Simulation summary

luzonite Ga3AlAs4 [P-43m], C interstitial, chemically ordered alloy by r²SCAN (remark: the spin is unsure; a lower state may be missing) → unpaired-electron count n_unp at a net charge of +1 1, unpaired-electron count n_unp at a net charge of 0 2, unpaired-electron count n_unp at a net charge of -1 1, on-site magnetic moment of C in the +1 charge state, integrated over the PAW sphere 0.31 Bohr magnetons, on-site magnetic moment of C in the 0 charge state, integrated over the PAW sphere 0.43 Bohr magnetons, on-site magnetic moment of C in the -1 charge state, integrated over the PAW sphere 0.36 Bohr magnetons